We ran DFT (PBEsol) on Al8AsPSb6 (Amm2) (remark: doubtful) and found that its harmonic mean of the directional hole effective masses is 0.334 mₑ. We ran DFT (PBEsol) on a 2D slab of BiSbTe3 (-3% in-plane biaxial strain) and found that its calculated minimum direct energy gap is 1.027 eV. We ran DFT (PBEsol) on Cd3MgZn2O6 (P31m) and found that its frequency of the lowest Γ-point optical mode (negative values denote imaginary frequencies) is 68.88 cm⁻¹. We ran DFT (PBEsol) on Ga3SbAs2 (#156) and found that its heat of formation is -0.2 eV per atom.